SiHF2 on δ-Ni2Si(100), Ni-terminated, in the b < a < c axis setting by optB88-vdW//rev-vdW-DF2 (remark: the same calculation in rev-vdW-DF2 missed its lab check) => reaction energy to form it from the gases HF, SiH4 and H2 -3.93 eV
4H-silicon carbide, Ni_Si, 2b site, 4-fold coordinated by C, average neighbour distance 1.89 Å, at the chemical potentials giving the lowest formation energy, μ_Ni = -0.49 eV and μ_Si = -0.59 eV referenced to the elements by r²SCAN with HSE06 band edges (remark: an unsure finite-size correction; not checked against measurements) => energy of formation for net charge -3 with the electron chemical potential at the VBM 11.88 eV
L12 NbRh3 by RPBE + Boltzmann transport with electron-phonon scattering (remark: the same calculation in r2SCAN missed its lab check) => intrinsic (phonon-limited) resistivity ρ at 295 K 9.61 μΩ cm, carrier mean free path of the electrons at 295 K, as the ρλ product over the electron-phonon resistivity 9.82 nm
HfZrO4 (space group Pc), Al on Zr's site next to a vacancy of O, polar orthorhombic phase, Hf and Zr in alternate (001) planes, charge -1, on the O site with 2 Hf at 2.12 to 2.24 Å and 2 Zr at 2.15 to 2.26 Å, atom: O with 1 Al at 1.94 Å, 2 Hf at 2.05 to 2.24 Å and 1 Zr at 2.59 Å, 1.9 Å from the defect by PBEsol ΔSCF on r²SCAN geometries (remark: such values missed their lab check) => O 1s XPS chemical shift vs. the equivalent site in the defect-free crystal -0.51 eV, O 1s core-level shift with respect to the site-averaged pristine bulk value -0.29 eV
Si2N2O (space group Cmc21), vacancy of N, charge +2, spin 1/2, about C1 symmetry, nucleus: O with 2 Si at 1.59 to 1.67 Å, 3.64 Å from the atom with the most spin by r²SCAN on HSE06 geometries (remark: this charge is never the stable one) => quadrupolar coupling constant χ of oxygen-17 -5.37 MHz, N↑ − N↓ in the atom's Voronoi cell 0.037 electrons
anatase cell of 16 TiO2 units in which fluorine replaces 4 of the oxygen atoms and 1 titanium atom is missing, lowest-energy config. found, stress = 0, SG C2, ideal anatase axes, a ≤ b, single domain, const. strain, T = 0 K by DFT (LDA) (remark: the same calculation in r2SCAN+rVV10 missed its lab check) => large-signal ε_r (E ∥ b, ±1 MV/cm) 49.8, field-induced polarization at 1 MV/cm along the b axis, for the stiffer field polarity 4.28 μC/cm2, stored energy density at 1 MV/cm along the b axis for the stiffer field polarity 2.12 J/cm³, induced polarization ΔP at E = 1 MV/cm in the more polarizable sense of b 4.36 μC/cm2, dielectric energy density at 1 MV/cm applied in the more easily polarised sense of the b axis 2.17 J/cm³
single Ir adatom at a B-type step on Ir(111) with 50% Sn in the edge row, at every other site by r²SCAN+rVV10 (remark: the adatom is metastable, as it's lower once it enters or rearranges the surface; the added element's arrangement is assumed) => nearest-neighbor Ir distance at the step foot 2.50 angstrom, QTAIM charge at the foot of the step -0.19 e, Hirshfeld local magnetic moment magnitude at the bottom of the step 0.11 μB
amorphous In-Zn oxide (In:Zn = 1:1), O atom (neighbours Zn at 1.98 Å (which has 4 O), Zn at 2.00 Å (4 O), Zn at 2.06 Å (4 O), In at 2.17 Å (5 O); 2.73 Å from the defect) at an O vacancy (charge 0; the missing O was bonded to 3 In; nearest metals In at 1.8 Å, In at 1.9 Å, In at 2.7 Å, Zn at 3.0 Å and Zn at 3.3 Å), 1 eV broadening, energy scale calibrated to ZnO's measured peak by LAK with a full core hole on r²SCAN geometries (remark: not checked against measurements; a learned potential made the glass) => oxygen K-edge photoabsorption cross section at peak 1 of 5 0.92 Mb, oxygen K-edge photoabsorption cross section at peak 2 of 5 1.02 Mb, O K-edge XANES intensity at the top of peak 3 of 5 (as a cross section) 0.68 Mb, O K-edge XAS peak cross-section (peak 4 of 5) 0.40 Mb, O K-edge XAS peak cross-section (peak 5 of 5) 0.42 Mb
Rh (space group Fm-3m), interstitial F, most stable site, F next to 4 Rh, F taken from F2 gas by RPBE on rescaled r²SCAN geometries (remark: not checked against measurements) => energy of solution ΔE_sol (ZPE not included) 2.81 eV, ΔE_sol (with r2SCAN ZPE correction) 2.86 eV
WSi2 (C11b), (112)[1-10] symmetric tilt GB, Cl on W site, one solute per 0.82 nm² of boundary area by DFT-r2SCAN (remark: not checked against measurements; the solute relaxes over 1 Å off that site) => minimum segregation energy over all sites, relative to a substitutional site in bulk WSi2 (negative if bound) -1.92 eV
vacancy-compensated Mg-doped Pca2₁ ZrO2, Mg on 3.12% of cation sites and vacancies on 1.56% of O sites, biaxially strained (+2%) (111) film, single Zr31MgO63 SQS, coherent polarization reversal, O-crossing path through Pbcm (cation planes traversed) by r²SCAN+rVV10 (remark: not checked against measurements) => polarization switching barrier 140.0 meV per formula unit, energy difference between the reversed and initial states at fixed dopant positions -1.4 meV per formula unit, ferroelectric polarization P_s along c, half of the total reversal 2P_s 69.9 μC/cm2, out-of-plane spontaneous polarization 39.8 μC/cm2
N2O adsorbed on TiN(111), with a full layer of O in the places of the next N, and H on one O in three, coverage 1.08 per nm², intact by r²SCAN+rVV10 (remark: an idealized termination; at best metastable, as a reacted form is lower in r2SCAN+rVV10) => energy cost of deforming the surface to its adsorbed geometry 0.01 eV, energy cost of distorting the adsorbate from its free geometry to its adsorbed geometry 0.00 eV, interaction energy of the strained adsorbate and surface in the distortion/interaction analysis -0.40 eV, nonlocal correlation contribution to the adsorption energy (dispersion) -0.15 eV, zero-point energy change upon adsorption (ΔZPE) 0.02 eV, highest normal-mode wavenumber of the adsorbate in the harmonic approximation 2364 cm^-1